Relaxed structures from a DFT study of Gd in place of Hf at the 180° domain wall on (110) in polar orthorhombic (Pca21) Hf0.5Zr0.5O2

They can include metastable forms and reference structures, such as a clean host or a free molecule. Learned potentials proposed many of the starting structures, and made any amorphous part.

The defect with the wall at one place (GdHf35O144Zr36, charge -1), relaxed in r2SCAN+rVV10:
216
Lattice="10.1258 0 0 5.0629 7.2776 0 0.0004 -2.2373 32.5797" pbc="T T T"
O 2.261 2.008 0.039
O 7.324 2.008 0.04
Zr 7.711 3.936 0.718
Zr 12.774 3.936 0.718
Zr 2.46 0.147 0.83
Zr 7.523 0.147 0.83
O 4.624 2.895 1.022
O 9.687 2.896 1.022
O 6.351 5.623 1.013
O 11.414 5.623 1.013
O 8.892 5.659 1.11
O 13.954 5.659 1.11
O 3.794 0.578 2.445
O 8.857 0.578 2.445
O 7.031 3.268 2.516
O 12.094 3.268 2.515
O 1.252 0.603 2.629
O 6.315 0.603 2.629
Hf 5.075 6.089 2.741
Hf 10.138 6.089 2.741
Hf 5.102 2.309 2.894
Hf 10.164 2.309 2.894
O 4.471 4.249 3.392
O 9.534 4.249 3.392
O 6.962 5.746 3.745
O 12.025 5.746 3.745
Zr 2.559 0.451 4.324
Zr 7.622 0.451 4.324
Zr 7.633 3.965 4.447
Zr 12.695 3.965 4.446
O 3.836 2.119 4.614
O 8.899 2.12 4.614
O 9.471 6.649 4.645
O 14.534 6.649 4.645
O 6.354 2.244 4.705
O 11.416 2.244 4.705
O 1.864 -0.154 6.127
O 6.925 -0.153 6.126
O 3.838 4.305 6.11
O 8.9 4.307 6.112
O 6.351 4.419 6.221
O 11.415 4.42 6.22
Hf 5.086 2.584 6.37
Hf 10.149 2.585 6.372
Hf 5.086 6.096 6.499
Hf 10.147 6.096 6.5
O 4.41 0.765 6.98
O 9.472 0.766 6.978
O 6.929 2.265 7.402
O 11.994 2.264 7.398
Zr 7.616 4.233 7.956
Zr 12.68 4.234 7.952
Zr 2.551 0.475 8.082
Zr 7.612 0.475 8.08
O 8.887 5.914 8.213
O 13.949 5.916 8.206
O 4.399 3.142 8.285
O 9.46 3.146 8.286
O 6.338 6.035 8.321
O 11.4 6.037 8.321
O 3.826 0.804 9.741
O 8.887 0.807 9.735
O 11.967 3.641 9.745
O 1.282 0.93 9.842
O 6.343 0.933 9.848
O 6.914 3.643 9.757
Hf 5.081 6.371 10.004
Hf 10.144 6.373 10.004
Hf 5.078 2.603 10.131
Hf 10.137 2.596 10.131
O 4.397 4.558 10.583
O 9.469 4.558 10.605
O 6.932 6.058 11.017
O 11.997 6.069 11.015
Zr 2.541 0.73 11.598
Zr 7.614 0.739 11.597
Zr 7.605 4.258 11.709
Zr 12.651 4.258 11.691
O 3.815 2.426 11.835
O 8.88 2.427 11.836
O 4.399 -0.338 11.925
O 9.487 -0.309 11.919
O 6.344 2.532 11.948
O 11.398 2.517 11.941
O 13.924 4.66 13.284
O 1.852 0.119 13.414
O 6.909 0.143 13.413
O 8.875 4.58 13.371
O 6.332 4.715 13.435
O 11.382 4.719 13.41
Hf 5.061 2.901 13.614
Hf 10.159 2.871 13.633
Hf 5.067 -0.891 13.777
Hf 10.127 -0.9 13.777
O 4.419 1.083 14.275
O 9.476 1.077 14.264
O 12.034 2.561 14.606
O 6.902 2.574 14.71
Zr 7.632 4.519 15.196
Zr 12.658 4.517 15.167
O 3.775 -1.049 15.448
Zr 2.514 0.743 15.36
Zr 7.577 0.728 15.359
O 4.421 3.638 15.397
O 8.83 -1.029 15.46
O 9.619 3.538 15.538
O 6.273 -1.053 15.609
O 1.222 -1.036 15.648
O 6.383 1.014 17.01
O 11.381 1.183 16.982
O 3.765 1.124 17.059
O 8.879 1.246 17.079
O 7.34 3.91 17.072
O 12.257 3.872 17.051
Hf 4.968 -0.601 17.269
Hf 10.024 -0.577 17.284
Gd 5.185 2.899 17.299
Hf 10.226 2.907 17.391
O 9.924 4.822 18.045
O 4.868 4.919 18.135
O 2.913 -0.876 18.211
O 7.985 -0.865 18.171
Zr 2.529 1.07 18.835
Zr 7.594 1.07 18.831
Zr 7.781 4.545 18.974
Zr 12.854 4.551 18.951
O 8.975 2.742 19.149
O 5.589 0.038 19.158
O 10.666 0.092 19.157
O 3.85 2.747 19.226
O 11.467 2.801 19.213
O 6.471 2.785 19.31
O 6.441 5.011 20.597
O 11.514 4.984 20.58
O 3.187 0.393 20.66
O 8.25 0.394 20.652
Hf 5.159 3.226 20.844
O 8.993 5.009 20.763
O 14.047 5.018 20.779
Hf 10.234 3.222 20.852
Hf 5.128 -0.551 21.016
Hf 10.195 -0.55 21.008
O 10.827 1.39 21.539
O 5.74 1.383 21.554
O 3.269 2.888 21.919
O 8.346 2.885 21.89
Zr 7.672 4.867 22.439
Zr 12.738 4.868 22.443
Zr 2.601 1.103 22.563
Zr 7.654 1.108 22.557
O 1.324 -0.745 22.759
O 6.39 -0.748 22.756
O 3.873 -0.628 22.85
O 8.937 -0.611 22.845
O 5.834 3.78 22.786
O 10.886 3.79 22.785
O 6.403 1.438 24.261
O 11.465 1.443 24.26
O 8.359 4.26 24.268
O 13.43 4.268 24.272
O 3.887 1.553 24.362
O 8.947 1.557 24.358
Hf 5.145 -0.275 24.488
Hf 10.207 -0.273 24.486
Hf 5.144 3.234 24.614
Hf 10.206 3.234 24.616
O 5.809 5.185 25.13
O 10.872 5.183 25.13
O 3.296 -0.589 25.547
O 8.359 -0.587 25.547
Zr 2.615 1.372 26.075
Zr 7.678 1.372 26.073
Zr 7.675 4.888 26.187
Zr 12.74 4.889 26.189
O 5.828 0.291 26.435
O 10.891 0.293 26.434
O 6.395 3.048 26.351
O 11.458 3.049 26.352
O 3.879 3.158 26.461
O 8.943 3.159 26.459
O 3.309 0.766 27.919
O 8.372 0.767 27.919
O 6.405 5.221 27.87
O 11.468 5.221 27.871
O 8.953 5.35 27.951
O 14.016 5.35 27.95
Hf 5.138 3.51 28.115
Hf 10.2 3.511 28.115
Hf 5.151 -0.262 28.253
Hf 10.214 -0.261 28.252
O 5.795 1.709 28.781
O 10.859 1.709 28.781
O 8.312 3.206 29.129
O 13.375 3.207 29.129
Zr 7.678 5.156 29.674
Zr 12.741 5.156 29.674
Zr 2.642 1.384 29.823
Zr 7.705 1.384 29.823
O 1.384 -0.412 29.939
O 6.447 -0.412 29.939
O 5.723 4.157 30.045
O 10.786 4.156 30.045
O 3.934 -0.394 30.137
O 8.997 -0.394 30.137
O 3.904 1.809 31.459
O 8.966 1.809 31.459
O 8.155 4.514 31.535
O 13.218 4.514 31.536
O 6.414 1.855 31.56
O 11.477 1.855 31.56
Hf 5.266 0.052 31.729
Hf 10.329 0.052 31.729
Hf 5.064 3.532 31.855
Hf 10.127 3.532 31.855
O 0.369 -1.822 32.485
O 5.432 -1.822 32.485

The defect with the wall at one place (GdHf35O144Zr36, charge -1), relaxed in r2SCAN+rVV10:
216
Lattice="10.1258 0 0 5.0629 7.2776 0 0.0004 -2.2373 32.5797" pbc="T T T"
O 2.263 2.01 0.039
O 7.325 2.01 0.039
Zr 7.713 3.936 0.719
Zr 12.775 3.936 0.719
Zr 2.461 0.148 0.831
Zr 7.524 0.148 0.831
O 4.626 2.897 1.022
O 9.689 2.897 1.022
O 6.352 5.624 1.014
O 11.414 5.624 1.014
O 8.892 5.66 1.111
O 13.955 5.66 1.111
O 3.795 0.579 2.445
O 8.858 0.579 2.445
O 7.032 3.269 2.516
O 12.095 3.269 2.516
O 1.252 0.604 2.629
O 6.315 0.604 2.63
Hf 5.076 6.09 2.741
Hf 10.139 6.091 2.742
Hf 5.102 2.311 2.894
Hf 10.165 2.311 2.894
O 4.471 4.25 3.392
O 9.534 4.25 3.392
O 6.963 5.747 3.745
O 12.026 5.747 3.745
Zr 2.559 0.453 4.324
Zr 7.623 0.453 4.324
Zr 7.633 3.967 4.447
Zr 12.696 3.967 4.447
O 3.837 2.121 4.614
O 8.899 2.121 4.614
O 9.471 6.65 4.645
O 14.534 6.65 4.644
O 6.354 2.246 4.705
O 11.417 2.246 4.705
O 1.864 -0.152 6.126
O 6.925 -0.152 6.126
O 3.838 4.307 6.11
O 8.9 4.308 6.111
O 6.352 4.421 6.221
O 11.415 4.421 6.221
Hf 5.086 2.586 6.37
Hf 10.149 2.586 6.371
Hf 5.085 6.097 6.498
Hf 10.148 6.097 6.499
O 4.41 0.766 6.979
O 9.472 0.767 6.976
O 6.929 2.267 7.402
O 11.993 2.266 7.4
Zr 7.615 4.234 7.957
Zr 12.68 4.234 7.956
Zr 2.55 0.477 8.08
Zr 7.612 0.476 8.08
O 8.887 5.916 8.21
O 13.949 5.917 8.205
O 4.399 3.145 8.285
O 9.461 3.148 8.286
O 6.338 6.038 8.32
O 11.401 6.038 8.322
O 3.826 0.807 9.736
O 8.888 0.808 9.729
O 1.28 0.931 9.846
O 6.911 3.645 9.757
O 11.968 3.642 9.75
O 6.342 0.932 9.851
Hf 5.078 6.371 10.001
Hf 10.141 6.373 10.002
Hf 5.078 2.606 10.131
Hf 10.136 2.6 10.131
O 4.388 4.559 10.585
O 9.461 4.558 10.601
O 6.922 6.054 11.022
O 11.983 6.062 11.025
Zr 2.54 0.735 11.594
Zr 7.611 0.742 11.596
Zr 7.605 4.262 11.714
Zr 12.654 4.263 11.701
O 3.813 2.428 11.836
O 8.877 2.427 11.832
O 4.39 -0.343 11.919
O 9.476 -0.317 11.91
O 6.339 2.545 11.949
O 11.393 2.535 11.95
O 13.929 4.651 13.3
O 1.848 0.135 13.394
O 6.905 0.157 13.397
O 8.878 4.578 13.367
O 6.33 4.713 13.468
O 11.387 4.714 13.46
Hf 5.056 2.898 13.616
Hf 10.142 2.873 13.638
Hf 5.069 -0.887 13.77
Hf 10.125 -0.891 13.769
O 4.39 1.071 14.245
O 9.448 1.07 14.231
O 6.873 2.566 14.713
O 11.973 2.554 14.655
Zr 7.619 4.522 15.22
Zr 12.655 4.52 15.205
Zr 2.54 0.753 15.352
Zr 7.603 0.754 15.362
O 4.328 3.537 15.419
O 8.868 -1.053 15.473
O 8.886 6.188 15.46
O 1.265 -0.967 15.599
O 6.327 -0.975 15.582
O 9.493 3.459 15.559
O 3.781 0.97 17.02
O 8.909 1.116 17.018
O 6.415 1.114 17.105
O 11.414 1.247 17.098
O 12.006 3.914 17.06
O 7.102 3.972 17.078
Hf 5.119 -0.632 17.292
Hf 10.157 -0.594 17.294
Gd 5.078 2.889 17.359
Hf 10.141 2.901 17.416
O 9.552 4.86 17.973
O 4.354 4.975 17.973
O 1.884 -0.916 18.323
O 6.961 -0.928 18.354
Zr 2.559 1.035 18.842
Zr 7.63 1.035 18.851
Zr 7.614 4.542 19.005
Zr 12.657 4.532 18.999
O 8.867 2.745 19.119
O 4.514 0.042 19.223
O 9.586 0.085 19.23
O 3.748 2.735 19.223
O 11.35 2.76 19.292
O 6.364 2.758 19.374
O 6.339 4.972 20.649
O 2.088 0.397 20.717
O 7.158 0.384 20.726
O 8.897 5.014 20.737
O 11.403 4.951 20.66
O 13.953 5.02 20.748
Hf 4.978 3.202 20.891
Hf 10.043 3.203 20.902
Hf 5.186 -0.586 21.024
Hf 10.24 -0.584 21.023
O 4.815 1.332 21.68
O 9.883 1.335 21.684
O 8 2.931 21.818
O 13.035 2.929 21.847
Zr 7.594 4.857 22.465
Zr 12.659 4.859 22.471
Zr 2.72 1.063 22.582
Zr 7.785 1.066 22.584
O 3.897 -0.74 22.778
O 8.959 -0.732 22.784
O 5.624 3.813 22.791
O 10.673 3.82 22.794
O 1.352 -0.699 22.878
O 6.416 -0.697 22.883
O 6.454 1.497 24.221
O 11.515 1.497 24.222
O 8.265 4.191 24.286
O 13.336 4.197 24.29
O 3.931 1.526 24.395
O 8.993 1.526 24.396
Hf 5.165 -0.264 24.492
Hf 10.229 -0.263 24.493
Hf 5.138 3.234 24.647
Hf 10.199 3.234 24.649
O 5.76 5.177 25.17
O 10.821 5.176 25.171
O 3.27 -0.599 25.513
O 8.335 -0.598 25.517
Zr 2.618 1.377 26.073
Zr 7.68 1.377 26.075
Zr 7.667 4.888 26.191
Zr 12.731 4.888 26.193
O 5.827 0.302 26.42
O 10.891 0.303 26.421
O 6.396 3.041 26.386
O 11.459 3.041 26.387
O 3.878 3.155 26.473
O 8.94 3.156 26.472
O 3.304 0.759 27.915
O 8.367 0.76 27.915
O 6.403 5.231 27.877
O 11.466 5.232 27.878
O 8.952 5.351 27.95
O 14.015 5.351 27.95
Hf 5.139 3.514 28.122
Hf 10.202 3.514 28.122
Hf 5.153 -0.26 28.252
Hf 10.216 -0.26 28.252
O 5.788 1.704 28.787
O 10.85 1.705 28.788
O 8.308 3.207 29.131
O 13.37 3.207 29.131
Zr 7.68 5.158 29.675
Zr 12.743 5.158 29.676
Zr 2.642 1.385 29.823
Zr 7.706 1.385 29.823
O 1.386 -0.412 29.942
O 6.449 -0.411 29.942
O 5.724 4.157 30.048
O 10.787 4.157 30.049
O 3.937 -0.393 30.134
O 9 -0.392 30.134
O 3.904 1.809 31.459
O 8.967 1.809 31.459
O 8.158 4.516 31.537
O 13.22 4.516 31.537
O 6.416 1.856 31.561
O 11.479 1.856 31.561
Hf 5.268 0.053 31.729
Hf 10.331 0.053 31.729
Hf 5.065 3.532 31.858
Hf 10.128 3.533 31.858
O 0.371 -1.82 32.486
O 5.434 -1.82 32.486
